Computed values

Calculations on Rb₂SnTeO₆ [P-31c] (temperature: 300) with r2SCAN+rVV10 yield a share of the heat-carrying phonons' scattering that is by four-phonon collisions at 300 K by the Boltzmann equation in r2SCAN of 7 % and a free path beyond which half of the heat is carried at 300 K by the Boltzmann equation in r2SCAN of 18.4 nm.